{"compound": "amorphous Al2O3 with 7.2 OH per nm²", "system": "reaction [C4H12NSi]* + Ru(tmm)(CO)3 → [C4H12NSi]Ru(tmm)(CO)2* + CO (Ru(tmm)(CO)3 = tricarbonyl(trimethylenemethane)ruthenium) at a full inhibitor layer of bis(dimethylamino)dimethylsilane (bound by SiMe2(NMe2)2 + H* → SiC4H12N* + C2H7N; 1.8 per nm²), 1.11 nm² cell", "method": "r2SCAN+rVV10", "remark": "an unconfirmed saddle; one patch of a glass that a learned potential made; the slab has a lower form", "Ru–N distance of the forming or breaking bond in the activated complex [Å]": 2.97, "Ru–C distance of the forming or breaking bond in the activated complex [Å]": 2.76}
{"compound": "amorphous Si3N4 with 4.3 NH2 and 4.3 NH per nm²", "system": "reaction Ru(tmm)(CO)3 → Ru(tmm)(CO)2* + CO (Ru(tmm)(CO)3 = tricarbonyl(trimethylenemethane)ruthenium) at a full inhibitor layer of benzenethiol (bound by PhSH + NH2* → C6H5S* + NH3; 3.4 per nm²), less one molecule per cell,, 1.16 nm² cell", "method": "r2SCAN+rVV10", "remark": "an unconfirmed saddle; one patch of a glass that a learned potential made; the slab has a lower form", "Ru–N distance of the forming or breaking bond in the activated complex [Å]": 2.87, "Ru–C distance of the forming or breaking bond in the activated complex [Å]": 2.53}